Computed values

Q: What does r2SCAN meta-GGA give for BaSrPdF6 [Aea2]?
A: The frequency of the strongest IR mode is 285 cm-1, the intensity of the strongest IR band is 361 km/mol, the total infrared absorption intensity is 1883 km/mol and the highest longitudinal-optic (LO) polar mode frequency is 566 cm-1.

Q: What does r2SCAN+U give for BaNiTeO₆ [P312, no. 149]?
A: The frequency of the strongest IR mode is 517 cm-1, the intensity of the strongest IR band is 2517 km/mol, the total infrared absorption intensity is 4620 km/mol and the highest longitudinal-optic (LO) polar mode frequency is 705 cm-1.

Q: What does r2SCAN+rVV10 and r2SCAN give for CdS [R3m, no. 160]?
A: The frequency of the strongest IR mode is 237 cm-1, the intensity of the strongest IR band is 355 km/mol, the total infrared absorption intensity is 548 km/mol and the highest longitudinal-optic (LO) polar mode frequency is 300 cm-1.
In the lab, CdS (wurtzite, P63mc) shows a zone-centre LO phonon of 37.7 meV (4 K).

Q: What does r2SCAN meta-GGA give for PtScTaO₆ [P4₂nm, no. 102]?
A: The frequency of the strongest IR mode is 560 cm-1, the intensity of the strongest IR band is 2670 km/mol, the total infrared absorption intensity is 11133 km/mol and the highest longitudinal-optic (LO) polar mode frequency is 815 cm-1.

Task: estimate the r2SCAN+U and PBEsol+U result for SrCrP₂O₇ [P2₁/c, no. 14].
Answer: frequency of the strongest IR mode 1103 cm-1, intensity of the strongest IR band 798 km/mol, total infrared absorption intensity 7260 km/mol and highest longitudinal-optic (LO) polar mode frequency 1201 cm-1

Q: What does r2SCAN meta-GGA give for BaCeN₂ [P6₃/mmc, no. 194]?
A: The frequency of the strongest IR mode is 186 cm-1, the intensity of the strongest IR band is 5118 km/mol, the total infrared absorption intensity is 7651 km/mol and the highest longitudinal-optic (LO) polar mode frequency is 469 cm-1.

Task: estimate the r2SCAN+U and HSE06 result for Ba₃Ta₂VO₉ [P3̄m1, no. 164].
Answer: frequency of the strongest IR mode 239 cm-1, intensity of the strongest IR band 4618 km/mol, total infrared absorption intensity 16376 km/mol and highest longitudinal-optic (LO) polar mode frequency 796 cm-1

Task: estimate the r2SCAN+U and HSE06 result for Cu₂NiO₄ [C2/c, no. 15].
Answer: frequency of the strongest IR mode 674 cm-1, intensity of the strongest IR band 522 km/mol, total infrared absorption intensity 2314 km/mol and highest longitudinal-optic (LO) polar mode frequency 711 cm-1

Task: estimate the r2SCAN meta-GGA result for Ti₃O₃N₂ [Cm, no. 8].
Answer: frequency of the strongest IR mode 408 cm-1, intensity of the strongest IR band 7350 km/mol, total infrared absorption intensity 19893 km/mol and highest longitudinal-optic (LO) polar mode frequency 864 cm-1

Q: What does r2SCAN and HSE06 give for Ba₂NbF₈ [Cm, no. 8]?
A: The frequency of the strongest IR mode is 495 cm-1, the intensity of the strongest IR band is 704 km/mol, the total infrared absorption intensity is 3268 km/mol and the highest longitudinal-optic (LO) polar mode frequency is 609 cm-1.

Q: What does r2SCAN and HSE06 give for Gd3CuO6 [P-1]?
A: The frequency of the strongest IR mode is 315 cm-1, the intensity of the strongest IR band is 1472 km/mol, the total infrared absorption intensity is 7342 km/mol and the highest longitudinal-optic (LO) polar mode frequency is 677 cm-1.

Q: What does r2SCAN meta-GGA give for CsAuF6 [R-3]?
A: The frequency of the strongest IR mode is 623 cm-1, the intensity of the strongest IR band is 506 km/mol, the total infrared absorption intensity is 888 km/mol and the highest longitudinal-optic (LO) polar mode frequency is 654 cm-1.

Task: estimate the r2SCAN+U+rVV10 and HSE06 result for In₂Cr₃F₈ [P1̄, no. 2].
Answer: frequency of the strongest IR mode 513 cm-1, intensity of the strongest IR band 816 km/mol, total infrared absorption intensity 3667 km/mol and highest longitudinal-optic (LO) polar mode frequency 594 cm-1

Task: estimate the r2SCAN+rVV10 and r2SCAN result for Hg(NH₂)Cl [Pmma, no. 51].
Answer: frequency of the strongest IR mode 3302 cm-1, intensity of the strongest IR band 1179 km/mol, total infrared absorption intensity 2428 km/mol and highest longitudinal-optic (LO) polar mode frequency 3377 cm-1

Q: What does r2SCAN meta-GGA give for SnGeO₄ [Cmmm, no. 65]?
A: The frequency of the strongest IR mode is 418 cm-1, the intensity of the strongest IR band is 1507 km/mol, the total infrared absorption intensity is 4809 km/mol and the highest longitudinal-optic (LO) polar mode frequency is 821 cm-1.

Task: estimate the r2SCAN and HSE06 result for Ag₂Cu(NO₃)₄ [P1̄, no. 2].
Answer: frequency of the strongest IR mode 1284 cm-1, intensity of the strongest IR band 1337 km/mol, total infrared absorption intensity 8949 km/mol and highest longitudinal-optic (LO) polar mode frequency 1535 cm-1

Q: What does r2SCAN+U and HSE06 give for FeTaMoO₆ [P4₂nm, no. 102]?
A: The frequency of the strongest IR mode is 504 cm-1, the intensity of the strongest IR band is 5010 km/mol, the total infrared absorption intensity is 16012 km/mol and the highest longitudinal-optic (LO) polar mode frequency is 851 cm-1.

Q: What does r2SCAN+rVV10 and r2SCAN give for Ba₃Sc₂S₆ [I4/mmm, no. 139]?
A: The frequency of the strongest IR mode is 337 cm-1, the intensity of the strongest IR band is 2579 km/mol, the total infrared absorption intensity is 6258 km/mol and the highest longitudinal-optic (LO) polar mode frequency is 426 cm-1.

Q: What does r2SCAN+U and HSE06 give for usovite-type Ba₂CaCuCr₂F₁₄?
A: The frequency of the strongest IR mode is 510 cm-1, the intensity of the strongest IR band is 817 km/mol, the total infrared absorption intensity is 5145 km/mol and the highest longitudinal-optic (LO) polar mode frequency is 626 cm-1.

Task: estimate the r2SCAN meta-GGA result for Rb₃AuGe₄ [Pmmn, no. 59].
Answer: frequency of the strongest IR mode 96 cm-1, intensity of the strongest IR band 71.0 km/mol, total infrared absorption intensity 293 km/mol and highest longitudinal-optic (LO) polar mode frequency 264 cm-1

Q: What does r2SCAN meta-GGA give for mullite-type Al₅O₆(BO₃)?
A: The frequency of the strongest IR mode is 1281 cm-1, the intensity of the strongest IR band is 1200 km/mol, the total infrared absorption intensity is 11637 km/mol and the highest longitudinal-optic (LO) polar mode frequency is 1440 cm-1.

Task: estimate the r2SCAN+rVV10 and r2SCAN result for AgAlGeSe4 [I-4].
Answer: frequency of the strongest IR mode 352 cm-1, intensity of the strongest IR band 641 km/mol, total infrared absorption intensity 1586 km/mol and highest longitudinal-optic (LO) polar mode frequency 374 cm-1

Task: estimate the r2SCAN+rVV10 and r2SCAN result for YBiOSe2 [P4/nmm].
Answer: frequency of the strongest IR mode 342 cm-1, intensity of the strongest IR band 1337 km/mol, total infrared absorption intensity 4607 km/mol and highest longitudinal-optic (LO) polar mode frequency 550 cm-1

Q: What does r2SCAN meta-GGA give for Bi₆TiO₈(PO₄)₂ [C2, no. 5]?
A: The frequency of the strongest IR mode is 1104 cm-1, the intensity of the strongest IR band is 2812 km/mol, the total infrared absorption intensity is 29279 km/mol and the highest longitudinal-optic (LO) polar mode frequency is 1152 cm-1.

Q: What does r2SCAN+rVV10 and r2SCAN give for C₁₀H₁₆CdN₂O₄S₄ [P1̄, no. 2]?
A: The frequency of the strongest IR mode is 2142 cm-1, the intensity of the strongest IR band is 2445 km/mol, the total infrared absorption intensity is 6270 km/mol and the highest longitudinal-optic (LO) polar mode frequency is 3139 cm-1.

Q: What does r2SCAN meta-GGA give for InGeSbO₆ [P4₂nm, no. 102]?
A: The frequency of the strongest IR mode is 454 cm-1, the intensity of the strongest IR band is 2335 km/mol, the total infrared absorption intensity is 7084 km/mol and the highest longitudinal-optic (LO) polar mode frequency is 791 cm-1.

Task: estimate the r2SCAN+rVV10 and r2SCAN result for CuCdAlTe₃ [Cm, no. 8].
Answer: frequency of the strongest IR mode 253 cm-1, intensity of the strongest IR band 292 km/mol, total infrared absorption intensity 1018 km/mol and highest longitudinal-optic (LO) polar mode frequency 341 cm-1

Task: estimate the r2SCAN meta-GGA result for La₂AgCuO₂Se₂ [P4̄m2, no. 115].
Answer: frequency of the strongest IR mode 294 cm-1, intensity of the strongest IR band 2858 km/mol, total infrared absorption intensity 5428 km/mol and highest longitudinal-optic (LO) polar mode frequency 532 cm-1

Task: estimate the r2SCAN+U and HSE06 result for Na₂MnF₅ [P2₁/c, no. 14].
Answer: frequency of the strongest IR mode 564 cm-1, intensity of the strongest IR band 216 km/mol, total infrared absorption intensity 1671 km/mol and highest longitudinal-optic (LO) polar mode frequency 669 cm-1

Q: What does r2SCAN meta-GGA give for ZrPtSn [F4̄3m, no. 216]?
A: The frequency of the strongest IR mode is 191 cm-1, the intensity of the strongest IR band is 257 km/mol, the total infrared absorption intensity is 498 km/mol and the highest longitudinal-optic (LO) polar mode frequency is 206 cm-1.

Task: estimate the r2SCAN meta-GGA result for Ga₂SiS [I4̄2d, no. 122].
Answer: frequency of the strongest IR mode 271 cm-1, intensity of the strongest IR band 411 km/mol, total infrared absorption intensity 1323 km/mol and highest longitudinal-optic (LO) polar mode frequency 418 cm-1

Q: What does r2SCAN meta-GGA give for MgRh₂Se₄ [Fd3̄m, no. 227]?
A: The frequency of the strongest IR mode is 277 cm-1, the intensity of the strongest IR band is 537 km/mol, the total infrared absorption intensity is 628 km/mol and the highest longitudinal-optic (LO) polar mode frequency is 286 cm-1.